Crystal  Space group  System  Theory  Remark  Result
β-Si3N4(0001) with 6.0 NH2 and 6.0 NH per nm²  -  band of the antisymmetric C-H stretch of CH3 bonded to C (4 modes per cell) at the reacting site before the step N-Hf(NH2)(NEtMe)2* + NH3 → N-Hf(NH2)2(NEtMe)* + HNEtMe (earlier: Hf(NEtMe)4 binds at N-H and loses NEtMe as HNEtMe, then NH3 replaces the grafted group's NEtMe with NH2, releasing HNEtMe), 1.5 nm² cell  r²SCAN+rVV10  not checked against measurements  IR intensity per cell with the field normal to the surface 30 km/mol
Si(100)-(2×1), with one OH and one H on each dimer, and every OH on the same side of the row  -  band of the Si-H stretch of SiH bonded to three Si (2 modes per cell) at the reacting site after the step O-H* + O-MoO2Cl* → (O)2MoO2* + HCl (earlier: MoO2Cl2 binds at O-H and loses Cl as HCl), 1.2 nm² cell  PBEsol  not checked against measurements; the product may have lower forms; rough, from few k-points  in-plane IR intensity per cell (x + y) 48 km/mol
zinc monoselenide  -  defect pair of a vacancy on the Zn sublattice and a vacancy on the Zn sublattice, most stable configuration of each charge state  r²SCAN  the pair may not be bound; not checked against measurements  trap level Et − Ev (4-/3-) 1.85 eV; pressure coefficient of ε(-3/-4) − EV 22 meV/GPa; d[EC − ε(-3/-4)]/dP 44 meV/GPa
bare, unpassivated (100) TiN  -  Cl atom (in Cl4Ta; bonded to Ta, and to Ti of the surface; one of 4 alike) of the adsorbed product of the step TaCl5 → TaCl4* + Cl*, coverage 0.86 × 10¹⁴ cm⁻²  r²SCAN on r²SCAN+rVV10 geometries  the product may have lower forms  Bader effective charge of chlorine in the ground state -0.65 e; Bader atomic charge q(Cl) in the core-hole final state, hole charge counted -0.06 e; adsorbate Bader electron gain in the core-hole state (overstates charge transfer) 0.74; max–min spread in initial-state Cl 2p3/2 chemical shifts among like atoms 0.10 eV
clean Rh(100) surface after uptake of 0.9 F atoms/nm²  -  reaction 1/2 F2(g) → F(surface), 1.15 nm² supercell  r²SCAN+rVV10  this method missed its lab check; its electronic state is in doubt  mean ΔE_rxn from zero up to this coverage -3.13 eV
monoclinic zirconium(IV) oxide  -  Pb incorporated on the Zr sublattice, charge -1, spin 1/2, about C1 symmetry, nucleus: O with 3 Zr at 2.13 to 2.21 Å and 1 Pb at 2.31 Å, 2.31 Å from the atom with the most spin  r²SCAN on HSE06 geometries  this charge is never the stable one  ¹⁷O quadrupolar coupling constant CQ -1.24 MHz; spin density integrated over the atom's Voronoi cell 0.107 electrons
RuAl(110) bearing 1.0 Cl per nm² on the terrace  -  etch step *RuCl + *Cl → RuCl2(g) (the Ru is an adatom, and takes Cl from the terrace), 1.00 nm² supercell  RPBE//r²SCAN+rVV10  not checked against measurements; a higher saddle may lie on the way; a lower path may exist; its electronic state is in doubt; r2SCAN+rVV10's magnetism here may be an artefact; the open-shell product is less sure  overall barrier including desorption (largest rise from any state to a later one) 3.68 eV
Nb4N3  I4/mmm  Ta on Nb's site, the lowest of the inequivalent sites  RPBE on r²SCAN geometries  not checked against measurements  solution energy of Ta relative to bulk Ta and bulk Nb 0.09 eV